Calculated properties

Q: What does r2SCAN+rVV10 give for Rb2LiUTe4 (P2/m)?
A: The 4p orbital population per Rb atom (occupied states) is 6.0, the DOS-weighted average of E − E_VBM over occupied Rb 4p states is -11.14 eV, the 6d orbital population per U atom (occupied states) is 2.6, the 5f orbital population per U atom (occupied states) is 2.9, the DOS-weighted average of E − E_VBM over occupied U 5f states is -0.77 eV and the 5s orbital population per Te atom (occupied states) is 1.7.

Q: What does r2SCAN give for Cu2Pt5 (#15)?
A: The real dielectric function ε1(633 nm) is -15 and the ε″(633 nm) is 23.

Task: estimate the r2SCAN+rVV10 result for C13H11ClN2O2 (#2).
Answer: effective electron mass at 19° to the a direction 5.1 m₀ and me* at 5° from [1−10] 24 m₀

Task: estimate the r2SCAN result for CoLaSb3 (#57).
Answer: net magnetization 0.060 T and spin polarization at EF 9 %

Q: What does r2SCAN give for DyB2C2 (#127)?
A: The mean Bader charge on dysprosium atoms is 1.79 e, the mean Bader charge on boron atoms is 1.73 e and the mean Bader charge on carbon atoms is -2.62 e.

Task: estimate the r2SCAN result for InZn2Ba2 (#71).
Answer: E_form -0.3 eV/atom

Task: estimate the r2SCAN result for VNi12In3 (P4/mmm).
Answer: magnetic moment at the V site -0.08 μB

Q: What does r2SCAN give for Rb2CuFeC6N6 (#139)?
A: The minimum carbon–nitrogen bond distance d_min is 1.17 Å, the minimum iron–carbon bond distance d_min is 1.87 Å, the minimum copper–nitrogen bond distance d_min is 1.96 Å and the minimum rubidium–nitrogen bond distance d_min is 3.54 Å.

Q: What does HSE06 give for BiYbSr2Na3As2 (#38)?
A: The calculated smallest direct gap is 0.88 eV, the calculated Eg (with SOC) is 0.62 eV and the calculated direct band gap with SOC is 0.62 eV.

Q: What does r2SCAN give for Zr2CaBaO6 (#44)?
A: The minimum zirconium–oxygen bond distance d_min is 2.08 Å, the minimum calcium–oxygen bond distance d_min is 2.44 Å and the minimum barium–oxygen bond distance d_min is 2.58 Å.

Q: What does r2SCAN+rVV10 give for TlRbCs2I4 (#10)?
A: The electron effective mass along b is 0.32 m₀, the me* at 11° from [101] is 0.67 m₀ and the me* at 11° from [10−1] is 3.3 m₀.

Task: estimate the r2SCAN+rVV10 shifted to the HSE06 gap result for C4N5S3Cl3 (#11).
Answer: long-wavelength refractive index 2.16, optical dielectric constant 4.65, real part of the complex refractive index at 589 nm 2.43, long-wavelength Δn 0.646, birefringence (λ = 589 nm) 1.132 and direct absorption onset at α = 1 μm⁻¹ 2.41 eV

Task: estimate the r2SCAN result for CrMo2V (#123).
Answer: wavelength at the reflectance minimum 420 nm and R_min at the reflectivity dip 57 %

Q: What does HSE06 give for SrAs (#187)?
A: The calculated energy band gap is 0.5 eV.

Task: estimate the r2SCAN+rVV10 result for TaOBr2 (#12).
Answer: minimum tantalum–oxygen bond distance d_min 1.92 Å and minimum tantalum–bromine bond distance d_min 2.57 Å

Task: estimate the r2SCAN result for cubic magnesium stannide.
Answer: m*_DOS (electrons) 0.62 m₀, electron effective density of states (Nc) at 300 K 1.2e+19 per cm³, E_CB2 − E_CB1 0.20 eV, effective mass of holes 0.27 m₀, effective hole mass for density of states calculations 1.3 m₀ and effective density of states for holes at T = 300 K 3.7e+19 per cm³
When it is measured, the hole mass is 1.28 m_e.